DFT results

C14H9BrN4O in C2/m, No. 12 by r2SCAN+rVV10 → E_f 0.02 eV atom⁻¹
Sc8Te4Se3S in R-3m, No. 166 by DFT (r2SCAN) → worst-axis ρ0λ 91.0 ×10⁻¹⁶ Ω m²
InNiLa2O6 in P2_1/c, No. 14 by r2SCAN+U → total magnetic moment per atom 0.10 μ_B/atom
AuLa2Te in Cmcm, No. 63 by r2SCAN+rVV10 → D(EF) with spin-orbit interaction 0.75 per eV per atom
MoV2RbO8 in P-1, No. 2 by r2SCAN+U → volume per atom 17.1 A^3/atom
Ga2MgGeN4 in I-42m, No. 121 by DFT (r2SCAN) → valence-band hole effective mass within the ab plane 1.1 m0, mh* (∥ c) 1.0 m0
BiSO4F in Pnma, No. 62 by DFT (r2SCAN) → volume per atom 14.4 A^3/atom
RhMgLiF6 in P4_2nm, No. 102 by hybrid DFT (HSE06) → calculated direct band gap 4.54 eV, calculated band gap including spin-orbit coupling 4.46 eV
TaMg2N3 in C2/c, No. 15 by r2SCAN shifted to the HSE06 gap → refractive index for 589 nm light polarised at an angle of 39° to the a-axis 2.35, b-axis refractive index at 589 nm 2.42, refractive index n for 589 nm light polarised at 11° to the c axis 2.60
Pd5Cu2Au5 in C2/m by DFT (r2SCAN) → shear modulus G 43.2 GPa, elastic modulus 119 GPa, Poisson ratio 0.38, crystallographic density Dx 14.7 g/cc, B 168 GPa, universal anisotropy index A^U 1.4
Pd5Ni3 in P4/mmm, No. 123 by DFT (r2SCAN) → logarithmic volume derivative of the magnetic moment 0.28, B 187 GPa
UPb3 in Pm-3m by DFT (r2SCAN) → U-6d N(EF) per eV per U atom 0.45, U-5f N(EF) per eV per U atom 0.70, Pb-6s N(EF) per eV per Pb atom 0.063, Pb-6p N(EF) per eV per Pb atom 0.35
Ga5Eu3 in Cmcm, No. 63 by DFT (r2SCAN) → Eu-5d N(EF) per eV per Eu atom 0.30, Eu-4f N(EF) per eV per Eu atom 0.72, Ga-4s N(EF) per eV per Ga atom 0.020, Ga-4p N(EF) per eV per Ga atom 0.21
C15H15NO5 in P-1, No. 2 by r2SCAN+rVV10 shifted to the HSE06 gap → long-wavelength limit of the optical refractive index n∞ 1.77, optical dielectric constant 3.13, 589 nm refractive index 1.84, long-wavelength refractive-index anisotropy 0.418, Δn(589 nm) 0.522, Abbe number Vd 13
KZn2(HPO4)(PO4) in P-1 by DFT (r2SCAN) → P 3p orbital occupancy per atom 1.1, occupied P 3p band centre relative to the VBM -5.02 eV, O 2p orbital occupancy per atom 5.2, occupied O 2p band centre relative to the VBM -2.87 eV
ThV2O7·2H2O in P-1, No. 2 by DFT (r2SCAN) → Pugh's ductility index (B/G) 2.08, longitudinal sound velocity 4.64 km/s, transverse acoustic velocity 2.51 km/s, average sound velocity 2.80 km/s, θ_Debye 366 K, minimum lattice thermal conductivity κ_min 1.0 W/m-K